First-principles data

1. amorphous InGaZnO4 of low density (5.24 g/cm³), O atom (bonded to 2 In and 1 Zn; 3.15 Å from the defect) at interstitial H (charge -1; as H on metal; nearest metals In at 1.9 Å, In at 2.1 Å, Ga at 3.1 Å, Zn at 3.3 Å and Zn at 3.5 Å): LAK on r²SCAN geometries (remark: such values missed their lab check; a learned potential made the glass; usually not the lowest form at this charge) ¹⁷O quadrupolar coupling constant C_Q 5.43 MHz